First-principles data

| Formula | Symmetry | Functional | Magnetization M [μ_B/atom] |
|---|---|---|---|
| monoclinic MgHf4Nb6Sn4C8 | P2/m, No. 10 | r2SCAN | 0.00 |
| triclinic Nb31VGe15B | P1, No. 1 | r2SCAN | 0.00 |
| ZrTe2 | Pnma | r2SCAN | 0.00 |
| orthorhombic Ac2SiO4Te | Pbcm, No. 57 | r2SCAN+rVV10 | 0.00 |
| TiTa3Os4Ir4Zn3Al | P-43m | r2SCAN | 0.00 |
| monoclinic Ba2Ir3O8 | C2/m, No. 12 | r2SCAN | 0.00 |
| trigonal Y2TeO6 | P321, No. 150 | HSE06 | 0.00 |
| Mg3Ga10Ge3P16 | P-43n | r2SCAN | 0.00 |